HSE06 ΔSCF on r²SCAN+rVV10 geometries predicts that a surface Hf atom (bonded to 4 F and 4 O; 2.3 Å below the adsorbate-free surface's top heavy atom) beside intact adsorbed EtOH on fluorinated monoclinic HfO2(-111), with 18.3 F per nm² (coverage 0.76 per nm²) (remark: its lab check passed, but had no case like this; the surface is metastable, as it has a lower form; its calibration, in a metal, may not carry over; a bond of the surface opens; less sure for a transition metal in a compound) has a binding energy Eb of the hafnium 4f7/2 level with respect to the vacuum level of the surface without adsorbates (calibrated to one measured line) of 24.97 eV.
PBEsol ΔSCF on r²SCAN+rVV10 geometries gives a Hf atom (in C10H9ClHf; bonded to 10 C and Cl, and to 3 Mo of the surface) of reacted HfCp2Cl2 (split into C10H9ClHf (on Mo), H (on Mo) and Cl (on Mo)) on adsorbate-free Mo(110) (surface coverage 0.89 nm⁻²) (remark: its lab check passed, but had no case like this; its calibration, in a metal, may not carry over; other products may be lower; less sure for a transition metal in a compound) a BE(Hf 4f7/2) relative to the Fermi edge with single-line experimental calibration of 15.35 eV.
r²SCAN ΔSCF on r²SCAN+rVV10 geometries predicts that a Hf atom (in C8H19HfN2; bonded to 2 N and C, and to 2 O of the surface) of the adsorbed product of the step O-Hf(NEt2)3* → O-Hf(NEt2)(NEtCHMe)* + HNEt2 (earlier: Hf(NEt2)4 binds at O-H and loses NEt2 as HNEt2) on (101) surface of α-cristobalite SiO₂ with a single-silanol density of 4.9 nm⁻² (surface coverage 0.61 nm⁻²) (remark: its lab check passed, but had no case like this; its calibration, in a metal, may not carry over; the product may have lower forms; less sure for a transition metal in a compound) has a binding energy Eb of the hafnium 4f7/2 level with respect to the vacuum level of the surface without adsorbates (calibrated to one measured line) of 20.73 eV.
HSE06 ΔSCF on r²SCAN+rVV10 geometries predicts that a Hf atom (in C9H24HfN3; bonded to 3 N, and to 2 Ge of the surface) of the adsorbed product of the step Hf(NEtMe)4 → Hf(NEtMe)3* + NEtMe* on bare Ge(100) p(2×2) surface with tilted dimers (surface coverage 0.78 nm⁻²) (remark: its lab check passed, but had no case like this; its calibration, in a metal, may not carry over; the product may have lower forms; less sure, as electrons probably drifted into a level that the hole pulls down; less sure for a transition metal in a compound) has a binding energy Eb of the hafnium 4f7/2 level with respect to the vacuum level of the surface without adsorbates (calibrated to one measured line) of 20.70 eV.
r²SCAN ΔSCF on r²SCAN+rVV10 geometries predicts that a Hf atom (in C13H17HfO; bonded to O and 10 C, and to N of the surface) of the adsorbed product of the step N-H* + Hf(MeCp)2Me(OMe) → N-Hf(MeCp)2(OMe)* + CH4 on NH₂/NH-terminated β-Si₃N₄(0001) with 6.0 NH₂ nm⁻² and 6.0 NH nm⁻² (surface coverage 0.67 nm⁻²) (remark: its lab check passed, but had no case like this; its calibration, in a metal, may not carry over; the product may have lower forms; less sure for a transition metal in a compound) has a binding energy Eb of the hafnium 4f7/2 level with respect to the vacuum level of the surface without adsorbates (calibrated to one measured line) of 20.26 eV.
HSE06 ΔSCF on r²SCAN+rVV10 geometries gives a Hf atom (in Cl3Hf; bonded to 3 Cl, and to 3 O of the surface) of the adsorbed product of the step O-H* + HfCl4 → O-HfCl3* + HCl on 4H-SiC(0001), with one OH on each top Si atom (coverage 1.02 per nm²) (remark: its lab check passed, but had no case like this; an idealized termination; its calibration, in a metal, may not carry over; the product may have lower forms; less sure for a transition metal in a compound) a binding energy Eb of the hafnium 4f7/2 level with respect to the vacuum level of the surface without adsorbates (calibrated to one measured line) of 21.80 eV.
r²SCAN ΔSCF on r²SCAN+rVV10 geometries predicts that a Hf atom (bonded to 4 Cl) of gaseous hafnium tetrachloride (HfCl4) (isolated molecular species) (remark: its lab check passed, but lacked some of these elements; its calibration, in a metal, may not carry over; less sure for a transition metal in a compound) has an EB(Hf 4f7/2) (E_vac = 0, calibrated to one experimental line) of 24.27 eV.
r²SCAN ΔSCF on r²SCAN+rVV10 geometries gives a Hf atom (in C6H18HfN3; bonded to 3 N, and to 2 O of the surface) of the adsorbed product of the step O-H* + Hf(NMe2)4 → O-Hf(NMe2)3* + HNMe2 on AlN(10-10), with one OH on each top Al and one H on each top N (coverage 1.08 per nm²) (remark: its lab check passed, but had no case like this; the surface is metastable, as it has a lower form; its calibration, in a metal, may not carry over; the product may have lower forms; less sure for a transition metal in a compound) a binding energy Eb of the hafnium 4f7/2 level with respect to the vacuum level of the surface without adsorbates (calibrated to one measured line) of 19.72 eV.
r²SCAN ΔSCF on r²SCAN+rVV10 geometries gives a Hf atom (bonded to 3 N and 5 C) of intact adsorbed HfCp(NMe2)3 on clean (110) surface of NiAl (surface coverage 1.08 nm⁻²) (remark: its lab check passed, but had no case like this; its calibration, in a metal, may not carry over; the hole is probably overscreened in this small cell; a charge-transfer final state, so the main line may lie higher; less sure for a transition metal in a compound) a BE(Hf 4f7/2) relative to the Fermi edge with single-line experimental calibration of 16.38 eV.
r²SCAN ΔSCF on r²SCAN+rVV10 geometries predicts that a Hf atom (bonded to 4 I, and to 3 Ru of the surface) of intact adsorbed HfI4 on adsorbate-free Ru(0001) (surface coverage 0.99 nm⁻²) (remark: its lab check passed, but had no case like this; partly dissociated, with a bond stretched by over 18%; its calibration, in a metal, may not carry over; less sure for a transition metal in a compound) has a BE(Hf 4f7/2) relative to the Fermi edge with single-line experimental calibration of 15.11 eV.
PBEsol ΔSCF on r²SCAN+rVV10 geometries gives a Hf atom (bonded to 4 N, and to 2 O of the surface) of intact adsorbed Hf(NMe2)4 on bare non-crystalline InGaZnO₄ (surface coverage 0.86 nm⁻²) (remark: its lab check passed, but had no case like this; one small patch, and a learned potential made the glass; partly dissociated, with a bond stretched by over 18%; its calibration, in a metal, may not carry over; less sure for a transition metal in a compound) a binding energy Eb of the hafnium 4f7/2 level with respect to the vacuum level of the surface without adsorbates (calibrated to one measured line) of 21.91 eV.
PBEsol ΔSCF on r²SCAN+rVV10 geometries gives a Hf atom (bonded to 4 Cl, and to 2 As and Ga of the surface) of intact adsorbed HfCl4 on clean (110) surface of GaAs (surface coverage 0.74 nm⁻²) (remark: its lab check passed, but had no case like this; its calibration, in a metal, may not carry over; less sure, as electrons probably drifted into a level that the hole pulls down; less sure for a transition metal in a compound) a binding energy Eb of the hafnium 4f7/2 level with respect to the vacuum level of the surface without adsorbates (calibrated to one measured line) of 21.72 eV.
r²SCAN ΔSCF on r²SCAN+rVV10 geometries gives a Hf atom (in Cl3Hf; bonded to 3 Cl, and to 3 S of the surface) of the adsorbed product of the step S-H* + HfCl4 → S-HfCl3* + HCl on zinc-blende ZnS(110), with one H2S for each top Zn, a third of them split into SH and H (surface coverage 0.82 nm⁻²) (remark: its lab check passed, but had no case like this; the surface is metastable, as it has a lower form; its calibration, in a metal, may not carry over; the product may have lower forms; less sure, as electrons probably drifted into a level that the hole pulls down; less sure for a transition metal in a compound) a binding energy Eb of the hafnium 4f7/2 level with respect to the vacuum level of the surface without adsorbates (calibrated to one measured line) of 21.91 eV.
r²SCAN ΔSCF on r²SCAN+rVV10 geometries gives a Hf atom (bonded to 4 F, and to W of the surface) of intact adsorbed HfF4 on adsorbate-free W(110) (surface coverage 0.88 nm⁻²) (remark: its lab check passed, but had no case like this; its calibration, in a metal, may not carry over; less sure for a transition metal in a compound) a BE(Hf 4f7/2) relative to the Fermi edge with single-line experimental calibration of 15.67 eV.
HSE06 ΔSCF on r²SCAN+rVV10 geometries gives a Hf atom (in Cl3Hf; bonded to 3 Cl, and to 2 Si of the surface) of reacted HfCl4 (split into Cl3Hf (on Si) and Cl (on Si)) on bare Si(111), with adatoms and rest atoms (2×2) (surface coverage 0.65 nm⁻²) (remark: its lab check passed, but had no case like this; the real surface's full reconstruction is left out; its calibration, in a metal, may not carry over; other products may be lower; less sure, as electrons probably drifted into a level that the hole pulls down; less sure for a transition metal in a compound) a binding energy Eb of the hafnium 4f7/2 level with respect to the vacuum level of the surface without adsorbates (calibrated to one measured line) of 20.87 eV.